DFT results

At the PBE0-D3(BJ)//ωB97X-D3(BJ) level, gaseous Rh(OH)2F4 (remark: the doublet is spin-contaminated, so the true gap may be twice this) shows a doublet–quartet energy difference E(doublet) − E(quartet) of 21.0 kJ/mol. According to ωB97M-V//ωB97X-D3(BJ), gaseous Ru(CH3CH(CH3)O)F4 has a doublet–quartet energy difference E(doublet) − E(quartet) of 31.8 kJ/mol.